DFT results

HSE06 hybrid DFT gives rhombohedral Mg2SeTe [R-3m, rhombohedral] (ε_[1-100] = -0.5%, uniaxial) a calculated lowest direct band-gap energy E_dir of 2.077 eV, an E(ε) − E(0) of 0.185 meV/atom and an axial stress under uniaxial loading (tensile positive) of -0.471 GPa.